Crystal	Space group	Case	Functional	Remark	Result
Cd₅S₂Se₃	C2	(100) slab, slab thickness = 9.5 Å	HSE06 hybrid DFT	-	EA 4.45 eV
Sc₁₂Al₄PO₂₃	P1	-	HSE06 hybrid DFT	-	cell parameter a 8.419 Å; lattice constant b 8.560 Å; lattice parameter c 8.581 Å
MnIr₂Al₄	-	(0001)-oriented film, thickness ≈ 13 Å, indices referred to the ordered cell, In substituted for the outermost Al	DFT (PBEsol)	-	nearest-neighbor distance averaged over all atoms 2.547 Å; out-of-plane distance between the outermost atoms 12.40 Å; distance from a substituted site to the nearest host atom in the film 2.760 Å
Ru2PtNiAl4	R-3m	neutral H interstitial, 32-atom cell	DFT (PBEsol)	-	density of states within about 0.4 eV of the Fermi energy 0.384 states/eV per atom
ScTa₄Fe₅	P4/mmm	(110) slab, slab thickness = 8.6 Å	DFT (PBEsol)	-	workfunction 4.42 eV
Fe₉Al₂Ga	Immm	-	PET-OMat-S (machine-learned potential)	-	G_Hill 45.28 GPa; Hill-averaged Young's modulus 121.0 GPa; maximum zone-centre phonon frequency ω_max of the modelled cell 362.8 1/cm; formation energy referenced to the Fm3̄m phases of Fe₃Ga and Fe₃Al -1.020 meV atom⁻¹; Hill-averaged Poisson ratio 0.336; longitudinal wave speed cL in a polycrystal 4.989 km/s
Pb₅Se₂Te₃	Immm	-	HSE06 hybrid DFT	-	computed energy gap 0.93 eV
CuGaSiSe₄	I4̄	neutral Cu vacancy defect, vs. pure elements, 35 atoms/cell	GAM	-	E_f 0.61 eV
YCu₄Zn₂	I4/mmm	(100) slab, slab thickness = 9.5 Å	r2SCAN+SOC	doubtful	density of states within about 0.2 eV of the Fermi energy 0.379 states/eV per atom
Bi2Se2Te	-	sheet	HSE06 hybrid DFT	-	cell parameter a 4.220 Å; out-of-plane distance between the outermost atoms 7.072 Å
Cu₂SnTe₃	Cm	Mg replacing Cu, 1/10 substitution	DFT (PBEsol)	-	substitution energy E_sub -0.88 eV
Sc3Si	Pnma	-	r2SCAN meta-GGA	-	density of states within about 0.4 eV of the Fermi energy 1.103 states/eV per atom
ScInS₃	P2₁/m	2D sheet, 1L	rVV10	-	hole conductivity effective mass (directional harmonic mean) 0.441 m_0
TaMoS₂Se₂	P2/m	2D sheet, 1L	N12	-	density of states within about 0.2 eV of the Fermi energy 0.536 states/eV per atom
hexagonal potassium bismuthide	P6₃/mmc	(0001) slab, slab thickness = 16.3 Å	MS1	-	computed direct gap Eg,dir 0.462 eV
NaLaTl₂I₆	R3	Cd replacing Na, 1/4 substitution	DFT (PBEsol)	-	substitution energy E_sub 2.57 eV